DFT results

Calculations on the barium chromium titanium oxide Ba2Cr2Ti4O13 (space group No. 12) with r²SCAN+U yield a Bader partial charge averaged over Ba sites of 1.64 e, a Bader partial charge averaged over Cr sites of 1.87 e, a Bader partial charge averaged over Ti sites of 2.34 e and a Bader partial charge averaged over O sites of -1.26 e.